crystal  case  functional  remark  Br projectile depth at deepest penetration (from the topmost host atom, positive downward) [Å]  shortest distance reached between the projectile and any bromine atom [Å]  shortest distance reached between the projectile and any silicon atom [Å]  max. recoil energy (target Si atoms) [eV]  max. recoil energy (target Br atoms) [eV]
Br-terminated Si(100)-(2×1) (one Br per dimer atom)  one impact of a neutral 25 eV Br atom, incident along the normal, on a line that passes 0.93 Å from Br 2.1 Å above the top and 0.70 Å from Si at the top, slab at 0 K  r²SCAN molecular dynamics  one trajectory, not a mean  -0.45  1.70  2.02  2.06  13.55